Computed values

DFT (r2SCAN) gives Fe2Ni [P-3m1, trigonal] a density of states at the Fermi level of 0.98 per eV per atom.
DFT (r2SCAN) predicts that YScFe10 [Pmmm] has a density of states at the Fermi level of 0.74 per eV per atom.
DFT (r2SCAN) predicts that Fe2La3N3Si2 [I4/mmm, tetragonal] has a density of states at the Fermi level of 0.24 per eV per atom.
r²SCAN+rVV10 gives Cu4GaTe5 [R3m, rhombohedral] a density of states at the Fermi level of 0.56 per eV per atom.
DFT (r2SCAN) gives K2PtPaO6 [Fm-3m] a density of states at the Fermi level of 0.45 per eV per atom.
r²SCAN+U gives Sr2TiMoO6 [Pmmm] a density of states at the Fermi level of 0.065 per eV per atom.
DFT (r2SCAN) predicts that U2CoC2H [Immm, orthorhombic] has a density of states at the Fermi level of 0.79 per eV per atom.
DFT (r2SCAN) gives ordered Hf0.75Ti0.25Pt [Pm, monoclinic] a density of states at the Fermi level of 0.60 per eV per atom.
r²SCAN+rVV10 gives SbSe5Y6 [C2/m, monoclinic] a density of states at the Fermi level of 0.43 per eV per atom.
DFT (r2SCAN) predicts that AlAsNi4Pd [P4/mmm, tetragonal] has a density of states at the Fermi level of 0.15 per eV per atom.
DFT (r2SCAN) gives IrSr4Zn [C2/c, monoclinic] a density of states at the Fermi level of 0.61 per eV per atom.
r²SCAN+rVV10 predicts that AgAuTe2Tl2 [P-6m2, hexagonal] has a density of states at the Fermi level of 0.012 per eV per atom.
DFT (r2SCAN) gives CO4Ti8 [P-4m2, tetragonal] a density of states at the Fermi level of 0.71 per eV per atom.
DFT (r2SCAN) gives Mn3Ru4V [Pmmm, orthorhombic] a density of states at the Fermi level of 0.52 per eV per atom.
DFT (r2SCAN) predicts that Ga4IrPtY2 [Amm2, orthorhombic] has a density of states at the Fermi level of 0.47 per eV per atom.
DFT (r2SCAN) gives Co2Ni [C2/m] a density of states at the Fermi level of 0.84 per eV per atom.
DFT (r2SCAN) predicts that InMg2Sc3 [P4/mmm, tetragonal] has a density of states at the Fermi level of 0.82 per eV per atom.
r²SCAN+rVV10 predicts that BiLa6P2Te3 [C2/m, monoclinic] has a density of states at the Fermi level of 0.38 per eV per atom.
DFT (r2SCAN) gives Ca3Fe2Ni4 [C2/m] a density of states at the Fermi level of 0.61 per eV per atom.
DFT (r2SCAN) gives Sc9YZr2 [P4/mmm, tetragonal] a density of states at the Fermi level of 0.85 per eV per atom.
DFT (r2SCAN) predicts that CuGeZr2 [P21/m, monoclinic] has a density of states at the Fermi level of 0.75 per eV per atom.
DFT (r2SCAN) predicts that Ge6MgV6 [P6/mmm, hexagonal] has a density of states at the Fermi level of 0.41 per eV per atom.
DFT (r2SCAN) gives FeNi5 [Cmmm, orthorhombic] a density of states at the Fermi level of 0.61 per eV per atom.
DFT (r2SCAN) gives MnNi3 [Pmmn, orthorhombic] a density of states at the Fermi level of 0.74 per eV per atom.